With DFT (r2SCAN), we obtain for Ag2Au5Zn (space group I4/mmm, tetragonal) a mean interband ε″ (800–2500 nm) of 30. With r2SCAN+rVV10, we obtain for InZr4Se8 (space group R-3m, rhombohedral) a mean interband ε″ (800–2500 nm) of 4.2.